Calculated properties

| crystal | symmetry | system | method | remark | result |
|---|---|---|---|---|---|
| Pd4Rh5 | I4/mmm | - | N12 | - | density of states within about 0.2 eV of the Fermi energy 2.123 states/eV per atom |
| Fe5Sc4Zr | P4/mmm | - | HSE06 hybrid DFT | - | density of states within about 0.2 eV of the Fermi energy 0.556 states/eV per atom; degree of spin polarisation around E_F -14.68 %; max. atomic spin moment m_s 3.114 μ_B |
| AlCo2Mo2 | Immm | - | vdW-DF3-opt1 | - | density of states within about 0.2 eV of the Fermi energy 1.022 states/eV per atom |
| Al3Ni2Ru | P-3m1 | (11-20) in-plane biaxial strain of +1.5%, no out-of-plane cell relaxation | r2SCAN meta-GGA | - | density of states within about 0.2 eV of the Fermi energy 0.504 states/eV per atom; E(ε) − E(0) 7.424 meV atom⁻¹; average in-plane normal stress (+ tensile, − compressive) 6.157 GPa |
| Nb2Ta5 | I4/mmm | - | DFT-LDA | - | density of states within about 0.2 eV of the Fermi energy 1.396 states/eV per atom |
| AlBiS | Cmc2_1 | (001) in-plane biaxial strain of -3%, no out-of-plane cell relaxation | SOGGA | - | density of states within about 0.2 eV of the Fermi energy 0.125 states/eV per atom; average in-plane normal stress (+ tensile, − compressive) -3.656 GPa |
| MnCo | Pm-3m | +4.5% uniaxial strain along [001], other dimensions held | PBEsol+SOC | - | density of states within about 0.2 eV of the Fermi energy 0.924 states/eV per atom; max. atomic spin moment m_s 2.812 μ_B; maximum absolute local orbital moment 0.041 μ_B |
| cubic Laves phase Cr2Nb | - | P = 1.5 GPa | DFT (PBEsol) | - | density of states within about 0.2 eV of the Fermi energy 1.168 states/eV per atom |
| PdPtTi6 | Pm-3 | - | OFR2 | - | density of states within about 0.2 eV of the Fermi energy 1.260 states/eV per atom |
| Ga2NAs | R3m | -0.8% biaxial strain in the (0001) plane | r2SCAN meta-GGA | - | density of states within about 0.2 eV of the Fermi energy 0.110 states/eV per atom; E(ε) − E(0) 1.383 meV atom⁻¹; average in-plane normal stress (+ tensile, − compressive) -1.684 GPa |
| BiGaNa | C2/m | +1.2% shear, axes [100] and [010] | r2SCAN meta-GGA | - | density of states within about 0.2 eV of the Fermi energy 0.068 states/eV per atom; E(ε) − E(0) -0.033 meV atom⁻¹ |
| Cu5PtTaTi | Pmm2 | -1.2% (001) biaxial strain | HISS | - | density of states within about 0.2 eV of the Fermi energy 0.469 states/eV per atom |
| Co3MoRu4 | Cmm2 | P = 3 GPa | OFR2 | - | density of states within about 0.2 eV of the Fermi energy 1.010 states/eV per atom; degree of spin polarisation around E_F -2.48 %; max. atomic spin moment m_s 0.904 μ_B |
| CoHf4Ru3 | Pmmm | lattice parameters set to Hf4Fe3Co values | r2SCAN meta-GGA | - | density of states within about 0.2 eV of the Fermi energy 0.502 states/eV per atom |
| CoNbScZn | P4mm | - | DFT (PBEsol) | - | density of states within about 0.2 eV of the Fermi energy 0.796 states/eV per atom; ⟨v_F⟩ 2.539 10⁵ m/s |
| BaGeIr | P4/nmm | - | SOGGA | doubtful: it relaxed to a cell whose proportions differ from the given one's by over 8% | density of states within about 0.2 eV of the Fermi energy 0.719 states/eV per atom |
| B4Fe2Ti | Immm | - | r2SCAN meta-GGA | doubtful | density of states within about 0.2 eV of the Fermi energy 0.501 states/eV per atom |
| AuTl | Pnma | - | HISS | doubtful: it relaxed to a cell whose proportions differ from the given one's by over 8% | density of states within about 0.2 eV of the Fermi energy 0.289 states/eV per atom |
| Li2Rh3 | R-3m | - | r2SCAN meta-GGA | - | density of states within about 0.2 eV of the Fermi energy 0.878 states/eV per atom |
| A15 AuZr3 | - | +3% (111) biaxial strain | OFR2 | - | density of states within about 0.2 eV of the Fermi energy 1.000 states/eV per atom |
| Al2Cu2IrNi2Pt | P-4m2 | - | DFT (PBEsol) | - | density of states within about 0.2 eV of the Fermi energy 0.582 states/eV per atom |
| Rh5Ti | Cmmm | - | M11-L | - | density of states within about 0.2 eV of the Fermi energy 0.848 states/eV per atom |
| BiLiMgPt | F-43m | lattice parameters set to LiMgPtSb values | LDA (VWN) | - | density of states within about 0.2 eV of the Fermi energy 0.184 states/eV per atom; ⟨v_F⟩ 6.439 10⁵ m/s |
| Ba2C6FePb | P4/mmm | - | DFT (PBEsol) | - | density of states within about 0.2 eV of the Fermi energy 0.825 states/eV per atom; degree of spin polarisation around E_F 17.72 %; max. atomic spin moment m_s 1.379 μ_B |
| Sc3NiGa2Al3 | P-62m | - | DFT (PBEsol) | - | density of states within about 0.2 eV of the Fermi energy 0.307 states/eV per atom |
| Zr2TlN | P63/mmc | - | TM | - | density of states within about 0.2 eV of the Fermi energy 0.448 states/eV per atom |
| HfMg2Pb | P4/mmm | - | DFT (PBEsol) | - | density of states within about 0.2 eV of the Fermi energy 0.454 states/eV per atom; ⟨v_F⟩ 5.977 10⁵ m/s |
| AcRuCoO6 | P312 | -3% biaxial strain in the (10-10) plane | DFT (PBEsol) | - | density of states within about 0.2 eV of the Fermi energy 0.518 states/eV per atom; degree of spin polarisation around E_F 46.51 %; max. atomic spin moment m_s 1.162 μ_B; E(ε) − E(0) 14.20 meV atom⁻¹; average in-plane normal stress (+ tensile, − compressive) -5.602 GPa |
| ordered Ta0.5Nb0.5Pd3 | P-6m2 | -1% (11-20) biaxial strain | r2SCAN meta-GGA | - | density of states within about 0.2 eV of the Fermi energy 0.500 states/eV per atom; E(ε) − E(0) 3.790 meV atom⁻¹; average in-plane normal stress (+ tensile, − compressive) -3.978 GPa |
| BaBiCaO6Sn | F-43m | P = 3 GPa | r2SCAN meta-GGA | - | density of states within about 0.2 eV of the Fermi energy 0.106 states/eV per atom |
| CoNi7 | Fm-3m | - | DFT (PBEsol) | - | density of states within about 0.2 eV of the Fermi energy 1.548 states/eV per atom; degree of spin polarisation around E_F -79.17 %; modulus of rigidity (Hill average) 110.7 GPa; Young's modulus E in the Hill approximation 286.3 GPa; second-order elastic constant C11 322.3 GPa; second-order elastic constant C12 184.2 GPa |
| ordered SrRhGe0.5Si0.5 | P4mm | -2% (001) biaxial strain | DFT (PBEsol) | - | density of states within about 0.2 eV of the Fermi energy 0.516 states/eV per atom; average in-plane normal stress (+ tensile, − compressive) -2.688 GPa |